Formula & Symmetry & Method & Result \\
\hline
vanadium manganese boride (VMnB) & #189 & r2SCAN & Mn NQCC (absolute value) 35.0 MHz; highest nuclear quadrupole resonance frequency of manganese 9.68 MHz \\
barium lanthanum titanium oxide (Ba$_2$LaTi$_2$O$_7$) & #139 & r²SCAN+U & La NQCC (absolute value) 4.93 MHz; highest nuclear quadrupole resonance frequency of lanthanum 1.03 MHz; V$_{zz}$ at the Ti nucleus -1.05 ×10²¹ V/m²; EFG asymmetry parameter η at the Ti site 0.86; Ti NQCC (absolute value) 6.29 MHz; highest nuclear quadrupole resonance frequency of titanium 1.24 MHz \\
Pd2Ge & I4/mmm & r2SCAN & Ge NQCC (absolute value) 19.2 MHz; highest nuclear quadrupole resonance frequency of germanium 3.20 MHz \\
KLaP$_2$S$_6$ & #14 & r2SCAN & La NQCC (absolute value) 18.6 MHz; highest nuclear quadrupole resonance frequency of lanthanum 3.94 MHz \\
cesium copper technetium iodide (CsCu$_2$TcI$_8$) & #12 & r²SCAN+U+rVV10 & Cu NQCC (absolute value) 7.09 MHz; highest nuclear quadrupole resonance frequency of copper 3.56 MHz; V$_{zz}$ at the Tc nucleus -2.72 ×10²¹ V/m²; EFG asymmetry parameter η at the Tc site 0.86; Tc NQCC (absolute value) 8.48 MHz; highest nuclear quadrupole resonance frequency of technetium 1.33 MHz \\
cesium potassium manganese bromide (Cs$_3$KMn$_2$Br$_9$) & #164 & r²SCAN+U+rVV10 & Mn NQCC (absolute value) 5.41 MHz; highest nuclear quadrupole resonance frequency of manganese 1.62 MHz \\
intermetallic CoNiRh & #44 & r2SCAN & Ni NQCC (absolute value) 6.55 MHz; highest nuclear quadrupole resonance frequency of nickel 3.29 MHz; V$_{zz}$ at the Rh nucleus -1.72 ×10²¹ V/m²; EFG asymmetry parameter η at the Rh site 0.90 \\
ZrTi$_2$NiIr$_2$Al$_3$ & #38 & r2SCAN & Ti NQCC (absolute value) 22.1 MHz; highest nuclear quadrupole resonance frequency of titanium 4.68 MHz; V$_{zz}$ at the Ni nucleus 2.49 ×10²¹ V/m²; EFG asymmetry parameter η at the Ni site 0.09; Ni NQCC (absolute value) 9.75 MHz; highest nuclear quadrupole resonance frequency of nickel 4.88 MHz \\
intermetallic Zr$_4$ZnGa & #124 & r2SCAN & Zn NQCC (absolute value) 16.7 MHz; highest nuclear quadrupole resonance frequency of zinc 5.00 MHz; V$_{zz}$ at the Ga nucleus 6.95 ×10²¹ V/m²; EFG asymmetry parameter η at the Ga site 0.00; Ga NQCC (absolute value) 28.7 MHz; highest nuclear quadrupole resonance frequency of gallium 14.4 MHz \\
lanthanum nickel palladium carbide (La$_2$NiPdC) & #123 & r2SCAN & Ni NQCC (absolute value) 25.0 MHz; highest nuclear quadrupole resonance frequency of nickel 12.5 MHz; V$_{zz}$ at the Pd nucleus -0.66 ×10²¹ V/m²; EFG asymmetry parameter η at the Pd site 0.00; Pd NQCC (absolute value) 10.6 MHz; highest nuclear quadrupole resonance frequency of palladium 3.18 MHz \\
intermetallic BaMgAu$_4$In$_2$ & #166 & r2SCAN & Mg NQCC (absolute value) 4.33 MHz; highest nuclear quadrupole resonance frequency of magnesium 1.30 MHz; V$_{zz}$ at the In nucleus 2.86 ×10²¹ V/m²; EFG asymmetry parameter η at the In site 0.00; In NQCC (absolute value) 53.3 MHz; highest nuclear quadrupole resonance frequency of indium 8.89 MHz \\
sodium barium uranium nitride (NaBaUN3) & C2/c & r2SCAN & Ba NQCC (absolute value) 29.3 MHz; highest nuclear quadrupole resonance frequency of barium 14.8 MHz; V$_{zz}$ at the U nucleus 62.8 ×10²¹ V/m²; EFG asymmetry parameter η at the U site 0.35 \\